Simulation summary

Crystal, Space group, Method, Result
CaZnMn(AsO4)2(OH)·H2O, "P1, triclinic", r²SCAN+U, Zn 3d electron count per atom (filled states) 9.9; mean energy of the filled zinc 3d states measured from the valence band edge -4.26 eV; Mn 3d electron count per atom (filled states) 4.9; mean energy of the filled manganese 3d states measured from the valence band edge -3.59 eV; H 1s electron count per atom (filled states) 0.3; mean energy of the filled hydrogen 1s states measured from the valence band edge -7.66 eV
LiCu2F6, "P4_2/mnm, tetragonal", DFT (r2SCAN), energy above the ground-state hull 0.0 meV per atom; cohesive energy (E_coh) 3.73 eV atom⁻¹; crystal density 4.35 g/cc